Computed values

PBEsol gives NaBiSeTe (R3m) a formation energy of -0.66 eV per atom.
PET-OMat-S (machine-learned potential) predicts that zinc tin arsenide (P3m1) has a formation energy of -0.15 eV per atom. Experimentally, ZnSnAs2 (I-42d) has a formation enthalpy of -58.6 kJ/mol.
PBE+D3(BJ) gives TaTi<sub>2</sub>SnSe<sub>8</sub> (P2/m) a density of states within about 0.4 eV of the Fermi level of 0.368 states/eV per atom.
PET-MAD-S 1.6 (machine-learned potential) predicts that TiPdSi<sub>2</sub> (Pmn2<sub>1</sub>) ([100] axis strained uniaxially by +2%) has an energy relative to the unstrained cell of 2.084 meV/atom and a uniaxial stress, positive in tension of 2.331 GPa.